DFT results

compound & symmetry & system & theory & remark & result \\
\hline
free pair of neutral lithium and barium atoms & - & lowest state found, impact parameter b = 0, vs. E$_{cm}$ & scalar-relativistic r²SCAN & not checked against measurements & minimum internuclear distance at a collision energy of 1000 eV 0.3452 Å; minimum internuclear distance at a collision energy of 3000 eV 0.2105 Å \\
gaseous Ti(allyl)Cl2 & - & name: (allyl)dichlorotitanium & ωB97M-V//ωB97X-D3(BJ) & not checked against measurements; a ground state's spin is unsure & adiabatic electron affinity 1.48 eV \\
gaseous IrCl4 & - & name: iridium tetrachloride & B2GP-PLYP-D3(BJ)//ωB97X-D3(BJ) & - & E$_{el}$(doublet) − E$_{el}$(quartet) 0.19 eV \\
the gas-phase dissociative electron attachment e⁻ + MoCl(CO)3 → Mo(CO)3 + Cl⁻ & - & - & ωB97M-V//ωB97X-D3(BJ) & not checked against measurements & thermochemical threshold at 0 K 0.19 eV \\
β-N$_4$Si$_3$ & P6$_3$/m, No. 176 & Ga-for-Si substitution, spin state with total moment 1 μB for defect charge 0 and 0 μB for defect charge -1 & DD-r²SCAN & - & ΔQ (0/-1) 1.31 amu^½ Å; largest atomic displacement between the 0 and -1 charge states 0.10 Å \\
slab of hexagonal wurtzite Al$_{0.75}$Sc$_{0.25}$N(0001) in contact on both sides with the (0001) surface of short-circuited cobalt electrodes & - & 8 cation layers thick, ordered alloy with zigzag minority-cation chains, hcp Co strained to match the film, single domain, abrupt interfaces & LDA on r²SCAN+rVV10 geometries & the same calculation in r2SCAN+rVV10 missed its lab check; an electrode reconstructed; includes any change in the interface's bonding & ΔΦ$_B$ for electrons (P away from electrode − P toward electrode) -0.25 eV \\
reaction 2 RuAl(s) + Al(CH3CH(CH2)CH3)3(g) → Ru2Al3(s) + 21/4 C(s) + 27/4 CH4(g) & - & - & optB88-vdW//rev-vdW-DF2 & this method missed its lab check, putting depositions too far uphill & ΔE$_{rxn}$ (electronic) -3.37 eV; Gibbs free energy change at 200 °C for gaseous reactants and products each at 1 bar -7.19 eV; Gibbs free energy change at 300 °C for gaseous reactants and products each at 1 bar -7.90 eV; Gibbs free energy change at 400 °C for gaseous reactants and products each at 1 bar -8.58 eV \\
NH$_3$ on the bare rhodium (111) surface & - & 1.01 intact molecules per nm² & rev-vdW-DF2 & - & shortest adsorbate–surface N–Rh distance 2.14 Å \\
interfacial F in the Rh(111)/SiO$_2$(0001) coincidence interface (crystalline SiO$_2$, α-quartz structure, O-terminated) & - & site of lowest segregation energy, one solute atom per 0.81 nm², near-coincidence match of 13:4 surface cells, in-plane rotation 13.9°, misfit accommodated by straining SiO$_2$ -1.5% and -1.5% & r2SCAN & an idealized interface, with no sites tried inside the SiO2; a lower, rearranged form isn't counted & distance from the F solute to the nearest Rh atom 2.02 Å; distance from the F solute to the nearest O atom 2.52 Å; distance from the F solute to the nearest Si atom 2.69 Å; Bader charge of solute F -0.64 e; atomic volume of the F solute (Voronoi) 14.8 Å3 \\
TiN(100) (clean surface) & - & bis(cyclopentadienyl)dihydridomolybdenum adsorbed on a full inhibitor layer of bis(dimethylamino)dimethylsilane (bound by SiMe2(NMe2)2 → SiC4H12N* + C2H6N*; 1.1 per nm²), 1.78 nm² of surface per supercell & transition-state theory on r²SCAN+rVV10 & not checked against measurements; its electronic state is in doubt; with estimated vibrations & Arrhenius activation energy of molecular desorption at 250 °C 0.60 eV; log10(ν$_{des}$ / s⁻¹) for desorption of the intact molecule at 250 °C 17.0; log10 of the molecular desorption rate constant in s⁻¹ at 150 °C 9.9; log10 of the molecular desorption rate constant in s⁻¹ at 250 °C 11.3; log10 of the molecular desorption rate constant in s⁻¹ at 350 °C 12.2 \\
HBr on the bare palladium (111) surface & - & coverage 0.95 per nm², reacted: split into Br (on Pd) and H (on Pd), 1 Br-H bond opened & r²SCAN+rVV10 & - & adsorption energy contribution from nonlocal vdW correlation -0.28 eV \\
gaseous Hf(SH)2⁺ & - & doublet, cation of: bis(sulfanyl)hafnium & ωB97X-D3(BJ) & - & center-to-ligand d$_{min}$(Hf–S) 2.313 Å; maximum centre-to-ligand Hf–S distance 2.329 Å; θ_S-Hf-S 103 deg \\
the reaction cyclo[C(CHC)CHCHCHCH]* → cyclo[C(CHC)CCHCHCH]* + H* on Al-terminated RuAl(100) & - & - & RPBE//rev-vdW-DF2 & the program warned about an electronic state & activation barrier relative to the adsorbed reactant 1.41 eV \\
cubic BAs & F-43m & interstitial C, with the pure elements as reservoirs & rev-vdW-DF2 with HSE06 band edges & a lower state may be missing; not checked against measurements & defect formation energy at mid-gap 5.48 eV; thermodynamically stable charge state at E$_F$ = E$_{VBM}$ + E$_g$/2 0.00 e \\
an O vacancy with added N near the interface of amorphous HfO2 on amorphous In2O3 & - & 1.3 Å into the amorphous In2O3 from interface 1 & r2SCAN & one site in one model; a nearby site is lower; a lower state of another sort isn't counted; a lower structure may be missing; includes a wider rearrangement of the stack; an unsure charge correction; not checked against measurements & DFT reaction energy of passivation against N$_2$ molecules, E$_F$ at mid-gap in amorphous In$_2$O$_3$ (negative values exothermic) 0.34 eV; passivation reaction energy with NH$_3$ as source and 3/2 H$_2$ as by-product, E$_F$ at mid-gap of amorphous In$_2$O$_3$ (negative if exothermic) 1.33 eV \\
the reaction BH3* → BH2* + H* on Mo(110) precovered with 8.0 O per nm² & - & 1.12 nm² cell & r²SCAN+rVV10//rev-vdW-DF2 & not checked against measurements; the layer rearranges into a higher form than its reference, and a lower one may exist & reaction energy with each species adsorbed separately -0.22 eV \\